Computed values

o-HfO2 (#29), N(O)–N(O) pair, charge +3, spin 1/2, on the O site with 3 Hf at a mean 2.10 Å and the O site with 4 Hf at a mean 2.18 Å, about C1 symmetry, nucleus: N with 1 N at 1.17 Å and 3 Hf at 2.24 to 2.70 Å, part of the defect and with the most spin by HSE06 (remark: the electron may be partly the host's own) => p-orbital spin population in the atom's PAW sphere 0.305 electrons
cubic Y2O3 (#206), Ca(Y)–N(O) pair, charge -1, spin 1/2, on the Y site with 6 O at a mean 2.28 Å, about C1 symmetry, nucleus: N with 3 Y at 2.27 to 2.34 Å and 1 Ca at 2.51 Å, part of the defect and with the most spin by HSE06 => p-orbital spin population in the atom's PAW sphere 0.521 electrons
monoclinic ZrO2 (P21/c), Ag on Zr's site, charge 0, spin 1/2, about C1 symmetry, nucleus: O with 3 Zr at 2.08 to 2.18 Å and 1 O at 2.36 Å, 2.36 Å from the atom with the most spin by HSE06 (remark: a lower, rearranged state exists) => p-orbital spin population in the atom's PAW sphere 0.154 electrons
α-quartz SiO2 (#154), Ge(Si)–S(O) pair, charge -1, spin 1/2, about C1 symmetry, nucleus: O with 1 Si at 1.59 Å and 1 Ge at 1.84 Å, 1.84 Å from the atom with the most spin by HSE06 (remark: a lower, rearranged state exists) => p-orbital spin population in the atom's PAW sphere 0.115 electrons
HfZrO4 (Pc), F on O's site next to Sc on Hf's site, polar orthorhombic phase, Hf and Zr in alternate (001) planes, charge +1, spin 1/2, on the O site with 2 Hf and 1 Zr at a mean 2.11 Å, about C1 symmetry, nucleus: O with 2 Zr at 2.03 to 2.27 Å and 1 Hf at 2.12 Å, 2.56 Å from the atom with the most spin by HSE06 (remark: a lower, rearranged state exists) => p-orbital spin population in the atom's PAW sphere 0.087 electrons
alpha-Al2O3, F(O)–F(O) pair, charge -1, spin 1/2, about C1 symmetry, nucleus: O with 4 Al at 1.84 to 2.07 Å, 2.98 Å from the atom with the most spin by HSE06 (remark: this charge is never the stable one) => p-orbital spin population in the atom's PAW sphere 0.038 electrons
h-BN (#194), N(B)–O(N) pair, at the measured lattice, charge 0, spin 1/2, about Cs symmetry, nucleus: O with 2 B at 1.37 Å, part of the defect, 2.3 Å from the atom with the most spin by HSE06 => p-orbital spin population in the atom's PAW sphere 0.017 electrons
wurtzite AlN (P63mc), Be on Al's site next to Sc on Al's site, charge 0, spin 1/2, about C1 symmetry, nucleus: N with 3 Al at 1.88 to 1.89 Å, with the most spin by HSE06 => p-orbital spin population in the atom's PAW sphere 0.491 electrons